First-principles data

β-SiC, gold substitutional on silicon (Au<sub>Si</sub>), 3C polytype, charge -1, spin 1, about C3v symmetry, nucleus: C with 4 Si at 1.87 to 1.90 Å, 4.78 Å from the atom with the most spin, mean of 6 alike by HSE06 (remark: the ground state is unsure) => principal ¹³C hyperfine coupling constant of smallest magnitude 7.22 MHz, ¹³C hyperfine principal value A<sub>2</sub> (intermediate in magnitude) 7.24 MHz, largest-magnitude principal value of the ¹³C hyperfine tensor 12.4 MHz, core spin-polarisation contribution to the ¹³C Fermi contact term -1.68 MHz
MoI4 adsorbed on Si-terminated tetragonal MoSi2(112) precovered with 7.3 H per nm², 1.24 nm² cell by rev-vdW-DF2 (remark: the surface itself rearranges; the layer rearranges into a higher form than its reference, and a lower one may exist; it may split as it lands) => adsorbate net charge from Bader charge analysis -0.74 e, ΔWF on adsorption 0.09 eV, highest harmonic wavenumber of the adsorbate 208 cm-1